| formula | symmetry | case | theory | result |
|---|---|---|---|---|
| Co₃Ni₄W | I4/mmm | - | DFT-PBEsol | density of states within about 0.4 eV of the Fermi level 1.130 states/eV per atom; spin polarisation near the Fermi level -34.56 %; largest spin moment on one atom 1.717 μB |
| ordered Mg₀.₄Cd₀.₂Zn₀.₄O | I-4m2 | substitutional La impurity at the Mg site, substitution level 1/10 | DFT-HSE06 | computed widest gap near the Fermi level 2.485 eV; computed gap between filled and empty levels 0.000 eV |